DFT results

ωB97X-D3(BJ) gives gaseous IrCl(CO)3⁻ (doublet, anion of: tricarbonylchloroiridium) an Ir-Cl internuclear distance of 2.409 angstrom, a shortest distance from the central iridium atom to a ligand carbon atom of 1.835 angstrom, a largest Ir–C separation between centre and ligand of 1.920 angstrom, a smallest ∠(C–Ir–C) of 93 degrees, a maximum C-Ir-C angle of 168 degrees and a smallest carbon–iridium–chlorine angle of 88 degrees. DD-r²SCAN gives the chlorine-lithium pair (Cl_O–Li_Ga) in monoclinic Ga₂O₃ (in its lowest form at each charge) (remark: not checked against measurements) a relaxation volume at charge +1, Fermi level at the top of the valence band of 10.6 Å^3 and an Ω_rel for q = +1 with E_F at the conduction-band minimum of 17.8 Å^3. r²SCAN predicts that a Ga atom (bonded to 4 O; 2.66 Å from the defect) at interstitial H (charge -1; as a hydroxyl; nearest metals In at 2.5 Å, Ga at 2.6 Å, Ga at 2.7 Å, In at 2.8 Å and Ga at 2.9 Å) in a-InGaZnO₄ (remark: such values missed their lab check; a learned potential made the glass; metals trap two of the electrons, and in HSE06 such forms are almost never as stable as charge +1) has a ⁷¹Ga quadrupolar coupling constant C_Q of 26.1 MHz and an asymmetry η_Q of the quadrupole coupling tensor of 0.73. rev-vdW-DF2//r²SCAN+rVV10 gives RuO4 adsorbed on a free monolayer of MoS2, with one top S in 16 missing (coverage 0.72 per nm², reacted: split into RuO3 (unbound) and O (on Mo), 1 Ru-O bond opened) (remark: not checked against measurements; other products may be lower) a reactive chemisorption energy, gas-phase reference (negative = exothermic) of -2.57 eV. r²SCAN gives a-In-Ga-Zn-O (In:Ga:Zn = 10:1:1) containing an H_i defect (177-atom sample no. 3, Fermi level at the conduction band minimum, against ½H2) (remark: a learned potential made the glass; not checked against measurements; the trap may ionise in a larger cell) a formation energy E_f at the most favorable site for OH with two neighboring trapped electrons at charge -1 of 0.81 eV. transition-state theory on ωB97M-V//r²SCAN+rVV10 gives the reaction [CHO2]* + HfCl4 → Cl* + [CHO2]HfCl3 at a full inhibitor layer of HCOOH (bound by HCOOH + OH* → CHO2* + H2O; 4.1 per nm²), less one molecule per cell, on amorphous SiO2 with 4.1 OH per nm² (1.45 nm² cell, gas at 10 Pa) (remark: not checked against measurements; an unconfirmed saddle; one patch of a glass that a learned potential made; the slab has a lower form; with estimated vibrations) a base-10 logarithm of the per-site net rate in s⁻¹ at 150 °C, assuming no competing reactions of 2.1, a base-10 logarithm of the per-site net rate in s⁻¹ at 250 °C, assuming no competing reactions of 3.3 and a base-10 logarithm of the per-site net rate in s⁻¹ at 350 °C, assuming no competing reactions of 2.9. BEEF-vdW on rescaled rev-vdW-DF2 geometries predicts that Ge in place of one Si atom 3.0 Å below the Co/Si-terminated CoSi(100) surface (remark: the same calculation in rev-vdW-DF2 missed its lab check on pure metals) has a solute segregation energy (zero at the corresponding site 4.4 Å deep, negative where this site is more stable) of -0.02 eV. r²SCAN+rVV10//rev-vdW-DF2 gives the reaction CH3OH* → CH3O* + H* on Mo(110) precovered with 6.2 Br per nm² (1.12 nm² cell) (remark: not checked against measurements) a reaction energy relative to isolated adsorbed species, without coadsorbate interactions of -1.46 eV. rev-vdW-DF2 predicts that the band of the antisymmetric Hf-O stretch of O bonded to two Hf (mixed with the skeletal bend at Hf bonded to seven O; one mode per cell) at the reacting site before the step (O)2HfCl2* + H2O → (O)2HfCl(OH)* + HCl (earlier: HfCl4 binds at O-H and loses Cl as HCl, then the grafted group loses Cl as HCl to another O-H) on hydroxylated m-HfO₂(-111) with 2.3 terminal and 2.3 bridging OH groups per nm² (1.3 nm² cell) (remark: not checked against measurements) has a surface-normal component of the infrared intensity per cell of 140 km/mol. rev-vdW-DF2 predicts that CHCHC(a) → CCHC(a) + H(a) on the Ru(0001) facet (remark: not checked against measurements) has a reaction energy relative to isolated adsorbed species, without coadsorbate interactions of 0.09 eV. DD-r²SCAN predicts that a substitutional osmium impurity at the indium site in bixbyite In₂O₃ (in its lowest form at each charge) (remark: the supercell may bias an open shell's anisotropy; not checked against measurements) has a P_min (q = +2, E_F at VBM), lowest principal value of the elastic dipole tensor P_ij (P > 0 for expansion) of -4.8 eV, an intermediate principal double-force moment of the defect (elastic dipole, positive = expansive), charge +2, Fermi level at the top of the valence band of -4.8 eV and a largest principal value of the elastic dipole tensor in charge state +2 with the Fermi level at the VBM (positive for lattice expansion) of -1.2 eV. r²SCAN gives an O vacancy holding one H (charge 0; as H on metal; the missing O was bonded to 1 In, 1 Ga and 2 Zn; nearest metals In at 2.0 Å, In at 2.0 Å, Zn at 2.1 Å, Ga at 2.6 Å and Zn at 3.3 Å) in In-Ga-Zn oxide (amorphous, 1:1:2 metal atomic ratio) (remark: not checked against measurements; a learned potential made the glass; it may ionize in a larger cell; this form is never the stable one in HSE06) an In, Ga and H hyperfine-induced ESR width (SD of the full spectrum about its centre) of 247.5 mT, an overall ESR hyperfine broadening from In, Ga and H nuclei (standard deviation σ, single dominant nucleus excluded) of 142.5 mT and a fractional spin participation ratio in a supercell of approximately 160 atoms of 0.094. PBE0-D3(BJ)//ωB97X-D3(BJ) gives gaseous MnF (name: manganese monofluoride) (remark: the quintet is spin-contaminated, so the true gap may differ much) a relative electronic energy of the quintet state (septet = 0) of 0.67 eV. optB88-vdW//rev-vdW-DF2 gives the dissociation step *Rh(CO)₂ → *Rh(CO) + *CO on the (111) facet of Rh (remark: the same calculation in rev-vdW-DF2 missed its lab check) a forward barrier E_a,fwd, referenced to the adsorbed reactant of 0.24 eV. r²SCAN+rVV10 predicts that Hf(NEt2)4 adsorbed on amorphous Al2O3 with 7.2 OH per nm² (coverage 0.45 per nm², intact) (remark: one small patch, and a learned potential made the glass; the surface is metastable, as it has a lower form; at best metastable, as a reacted form is lower in r2SCAN+rVV10) has a surface deformation energy of 0.31 eV, an adsorbate strain energy (distortion/interaction analysis) of 0.77 eV, an interaction energy of the deformed adsorbate and surface of -2.53 eV and a non-local van der Waals contribution to the adsorption energy of -1.03 eV. HSE06 on r²SCAN geometries gives a Ga atom (bonded to 4 O; 2.37 Å from the defect) at an O vacancy holding two H (charge +2; as one H on metal and a hydroxyl; the missing O was bonded to 2 In and 1 Ga; nearest metals Ga at 1.9 Å, In at 2.1 Å, In at 2.2 Å, Ga at 3.2 Å and Ga at 3.2 Å) in In-Ga-Zn oxide (amorphous, 1:3:2 metal atomic ratio) (remark: such values missed their lab check; a learned potential made the glass) a ⁷¹Ga quadrupolar coupling constant C_Q of -20.2 MHz. ωB97M-V/SMD//B3LYP-D4 with no outer waters gives the aqueous conversion of [SrF(H2O)7]⁺ (distorted square antiprismatic, singlet) to [SrF(H2O)5]⁺ (octahedral, singlet) (balanced by liquid water) (remark: not checked against measurements) a Gibbs energy change under standard-state conditions at 25 °C of 13.0 kJ mol⁻¹. r²SCAN+rVV10 predicts that the etch step (*N)2(*NH)SiF + HF(g) + H2O(g) → (*N)2SiF2···*NH2 + H2O(g) (HF adding across the Si-N back bond (to *NH), with H2O as the proton's relay) on β-Si3N4(0001) with 6.0 OH and 6.0 NH per nm² (1.50 nm² cell) (remark: this method missed its lab check on barriers; a higher saddle may lie on the way; a lower path may exist; the surface is metastable, as it has a lower form) has an E_act (adsorbed reactants → TS) of 1.57 eV, a relative TS energy (separated reactants = 0) of 0.38 eV and a ΔE‡_rev (adsorbed products → TS) of 0.72 eV. RPBE predicts that Co substituting for Al at the Σ3 (111)[1-10] symmetric tilt grain boundary in CsCl-type RuAl (one solute atom per 0.62 nm²) (remark: not checked against measurements; the fracture surfaces are metastable) has a Δ(2γ_int) per solute atom in the Rice-Wang model, solute at its most stable site on either fracture surface (negative = embrittling) of -0.11 eV. r²SCAN+rVV10//rev-vdW-DF2 predicts that SiCl₃I adsorbed on the Si-terminated HfSi(210) surface (b < c < a) (remark: the same calculation in rev-vdW-DF2 missed its lab check on binding energies; an adsorbate has partly split) has a harmonic Gibbs free energy of adsorption at 10 Pa and 200 °C of -0.80 eV, a harmonic Gibbs free energy of adsorption at 10 Pa and 300 °C of -0.55 eV and a harmonic Gibbs free energy of adsorption at 10 Pa and 400 °C of -0.30 eV. rev-vdW-DF2 gives an ordered monolayer of the carboxylic acid C9H18O2 (R-COOH → RCOO* + ½ H2, R = octyl) on bare Co(0001) (3.81 molecules per nm², 1 per cell) (remark: not checked against measurements) a reaction energy per molecule relative to the uncoated surface and gas-phase molecules (negative = favorable) of -1.64 eV, a SAM formation energy per area vs the unfunctionalized surface and gas-phase precursor (favorable when negative) of -6.2 eV/nm² and a WF of the uncoated surface of 5.22 eV. ωB97M-V/C-PCM//B3LYP-D4 predicts that the aqueous In(OH)₂(H₂O)-PH₂ + HCl reaction (In–P cleavage, InP cluster model) (3 further explicit waters, etchant at 1 mol/L, its parts already together, a path on which the metal first binds the new group) (remark: this method missed its lab check; includes the metal's uptake of water; the metal may hold too few waters) has a ΔG(separated reactants → product complex) at 25 °C of -63.8 kJ mol⁻¹. RPBE-D3//r²SCAN+rVV10 predicts that SiH₂Cl₂ on hydroxyl-covered rutile SnO₂ (110) with μ1-OH and bridging OH densities of 4.7 and 4.7 nm⁻², respectively (coverage 0.78 per nm², intact) (remark: not checked against measurements; depends on the slab's thickness) has an adsorption energy E_ads (negative = exothermic) of -0.38 eV. r²SCAN predicts that C (space group Fd-3m, cubic) (in biaxial tension in (110), equal strains in the plane, free along its normal) has a d(C–C) of the most stretched bond at a biaxial strain of 10% of 1.710 angstrom, a d(C–C) of the most stretched bond at a biaxial strain of 12% of 1.750 angstrom, a d(C–C) of the most stretched bond at a biaxial strain of 14% of 1.792 angstrom, a d(C–C) of the most stretched bond at a biaxial strain of 16% of 1.839 angstrom, a d(C–C) of the most stretched bond at a biaxial strain of 18% of 1.888 angstrom and a d(C–C) of the most stretched bond at a biaxial strain of 20% of 1.954 angstrom. CCSD(T)//ωB97X-D3(BJ) predicts that the gas-phase dissociative electron attachment e⁻ + AsH2(NMe2) → AsH(NMe2) + H⁻ (remark: not checked against measurements) has a minimum energy thermochemically required for the reaction at 0 K of 2.15 eV. HSE06 (partly with r²SCAN force constants) + T-matrix and Boltzmann transport gives Gd on In's site in zinc-blende InP (space group F-43m) (neutral, 1e20 defects/cm³) (remark: the same calculation in r2SCAN missed its lab check) an average rate of phonon scattering by defects at 0.5 THz of 0.12 ns⁻¹, an average rate of phonon scattering by defects at 1 THz of 3.4 ns⁻¹, an average rate of phonon scattering by defects at 1.5 THz of 89 ns⁻¹, an average rate of phonon scattering by defects at 2 THz of 57 ns⁻¹ and an average rate of phonon scattering by defects at 3 THz of 25 ns⁻¹. r²SCAN+rVV10 gives the removal of one surface atom as IrBr(g) on iridium (111) surface, bare before adsorption, with 7.9 × 10¹⁴ Br atoms/cm² adsorbed (0.76 nm² cell) (remark: not checked against measurements; an upper bound) a minimum removal energy over the sites sampled, any ligands coming from the surface of 7.12 eV. r²SCAN+rVV10 predicts that the reaction O-H* + MoO2Cl2 → O-MoO2Cl* + HCl at a full inhibitor layer of acetic acid (bound by AcOH + OH* → C2H3O2* + H2O; 4.5 per nm²), less one molecule per cell, on hydroxylated ZrO₂(-111) in the monoclinic phase, with 4.5 bridging OH/nm² (1.33 nm² cell) (remark: not checked against measurements) has an E_TS − E(separated reactants) of -0.81 eV, a surface reaction barrier starting from the adsorbed state of 1.33 eV, a ΔE_TS = E_TS(with inhibitor) − E_TS(without inhibitor), best site on each surface of 1.37 eV and a reaction energy including product desorption, relative to the separated reactants of -0.84 eV. rev-vdW-DF2//r²SCAN+rVV10 predicts that the reaction O-H* + hexyne → O-(hexyne·H)* (hexyne = 3-hexyne) on a-Ta₂O₅ (4.7 OH/nm²) (1.27 nm² cell) (remark: r2SCAN+rVV10 missed its lab check on barriers; a lower path may exist; one patch of a glass that a learned potential made; the saddle may be that of another motion; the slab has a lower form) has a surface reaction barrier starting from the adsorbed state of 1.44 eV and an E_TS − E(separated reactants) of 0.56 eV. r²SCAN+rVV10 gives a 4-atom W cluster on bare β-Mo2N(001) (lowest form found, unreacted with the surface) (remark: this method missed its lab check; rests on an intact structure that is metastable against reacting with the surface; the slab's magnetism may be an artefact) a per-atom dissociation energy of the supported cluster into isolated adatoms of 0.96 eV, a ΔE for detaching one adatom to infinite separation on the surface of 1.78 eV, a formation energy per metal atom (reference: bulk metal) of 2.07 eV, an energy released per atom on forming the adsorbed cluster from free gas-phase atoms (positive if exothermic) of 6.28 eV and an E_2 + E_2 − E_N (adsorbed clusters, N the total number of atoms) of 2.48 eV. r²SCAN + Kubo-Greenwood on PBEsol geometries predicts that oxygen atoms inserted at random interstitial positions in TiAl₃ (space group I4/mmm, tetragonal) (D022 structure, 3.1 per 100 lattice sites, atoms at rest, averaged over directions) (remark: not checked against measurements) has a ρ_0 of 57.4 μΩ-cm and a concentration-normalised residual resistivity of the defects of 18 μΩ cm per % of sites. ωB97M-V without VV10//ωB97X-D3(BJ) gives gaseous GeHMe2 (name: hydridodimethylgermanium) a μ of 0.75 D.